{"compound": "Zn₃MnS₄", "space_group": "I4̄2m, no. 121", "method": "r²SCAN", "mass per unit volume [g/cm³]": 3.91, "energy relative to competing phases [meV atom⁻¹]": 16, "cohesive energy [eV atom⁻¹]": 3.43}
{"compound": "AgZnGaS₃", "space_group": "I4̄2d, no. 122", "system": "temperature: 300", "method": "r²SCAN", "lattice thermal conductivity along the c axis at room temperature (BTE, r2SCAN) [W/m-K]": 2.06}